DFT results

1. a-SiO2 (1.4 free OH nm⁻²), etch step (*O)2Si(OH)2 + H2O(g) + H2O(g) → (*O)Si(OH)3 + *OH + H2O(g) (H2O breaking the Si-O back bond, with a second H2O as the proton's relay; once the site has reacted with 1 H2O), initial d(Si-O) = 1.61, 1.62, 1.63, 1.63 Å at the reacting Si, 1.63 Å bond broken, cell area 1.45 nm²: HSE06-D3(BJ)//r²SCAN+rVV10 (remark: r2SCAN+rVV10 missed its lab check on barriers; one patch of a glass that a learned potential made; one site of one small amorphous model; the barrier may be largely the molecule's release from another site; the surface is metastable, as it has a lower form) activation barrier (from the adsorbed state) 0.99 eV, transition-state energy (relative to the separated reactants) -0.30 eV, reverse barrier (from the adsorbed products) 0.31 eV
2. β-phase Si3N4(0001) at coverages of 6.0 NH2 nm⁻² and 6.0 NH nm⁻², reaction N-H* + Ti(C5Me5)(OMe)3 → N-Ti(C5Me5)(OMe)2* + MeOH (first ligand exchange), slab area 1.50 nm² per cell: rev-vdW-DF2//r²SCAN+rVV10 (remark: r2SCAN+rVV10 missed its lab check on barriers) activation barrier (from the adsorbed state) 1.40 eV, transition-state energy (relative to the separated reactants) 0.59 eV, reverse barrier (from the adsorbed products) 0.82 eV, overall barrier (largest rise from any state to a later one, desorption included) 1.40 eV
3. α-AlF3(01-12) at its fivefold site, ligand transfer F* + In(CH3)3 → CH3* + InF(CH3)2, which hands CH3 to a top Al atom (originally bonded to 5 F), 1.92 nm² cell: rev-vdW-DF2//r²SCAN+rVV10 (remark: r2SCAN+rVV10 missed its lab check on barriers; a lower path may exist) activation barrier (from the adsorbed state) 0.57 eV, transition-state energy (relative to the separated reactants) -1.02 eV, reverse barrier (from the adsorbed products) -0.01 eV, overall barrier (largest rise from any state to a later one, desorption included) 2.98 eV
4. a-InGaZnO4, reaction In-O + NH3 → In-NH2 + H-O of one molecule with one In-O bond, one scissile bond of 2.09 Å picked for a low-energy TS, attacked In centre bearing 5 O, departing O bearing 1 Zn and 2 In at 93° and 132° to the scissile bond: PBE0-D3(BJ) on r²SCAN+rVV10 geometries (remark: barely checked against measurements; a learned potential made the glass; other bonds change too; probably about 0.2 eV too low, to judge by coupled cluster on molecules; the search is unsure in glasses with a metal; a higher saddle may lie on the way) activation barrier (from the molecule's lowest state beside the bond) 0.86 eV
5. Si(111) with one Cl on each top Si atom, etch step F(g) → F (on the site's own Si), with none of the surface's bonds parted (the first reaction of F• near the Si-Si back bond of (*Si)3SiCl), 1.15 nm^2 surface supercell: rev-vdW-DF2//r²SCAN+rVV10 (remark: r2SCAN+rVV10 missed its lab check on barriers; another bond may react more easily; its electronic state is in doubt; semilocal DFT tends to lower or remove radicals' barriers; the etchant has already bound at the start; the saddle may be that of another motion) activation barrier (from the start of the path) 0.31 eV, transition-state energy (relative to the separated reactants) -2.93 eV
6. otherwise uncovered (110) surface of GaSb, reaction Cl* + H* → HCl(g) (recombinative desorption) at two top atoms that face each other across a trough (Ga-Cl and Sb-H), periodic surface cell, 1.58 nm²: rev-vdW-DF2//r²SCAN+rVV10 (remark: r2SCAN+rVV10 missed its lab check on barriers) activation barrier 0.43 eV, reverse barrier (from the adsorbed products) 0.05 eV, overall barrier (largest rise from any state to a later one, desorption included) 0.78 eV
7. hydroxylated hexagonal La2O3(0001) (10.0 OH nm⁻²), reaction O-H* + O-AlMe(OiPr)* → (O)2Al(OiPr)* + CH4 (later ligand exchange; following O-H* + AlMe2(OiPr) → O-AlMe(OiPr)* + CH4; the grafted Al is bonded to one O and one OH of the surface), periodic surface cell, 1.20 nm²: RPBE//r²SCAN+rVV10 (remark: r2SCAN+rVV10 missed its lab check on barriers; may be largely strain) activation barrier 1.01 eV, reverse barrier (from the adsorbed products) 1.80 eV
8. H-covered AlN(000-1) surface, reaction SiH2Cl2(g) + H* → SiH2Cl* + HCl(g) (exchange with a surface group; the molecule's Cl atom bonds to the surface group's H atom, and the rest of the molecule stays on the surface) at a surface N atom, 0.75 ML H (per top-layer atom), cell area 1.00 nm²: r²SCAN+rVV10 (remark: not checked against measurements; a higher saddle may lie on the way) activation barrier (from the adsorbed state) 3.18 eV, transition-state energy (relative to the separated reactants) 1.62 eV, reverse barrier (from the adsorbed products) 1.74 eV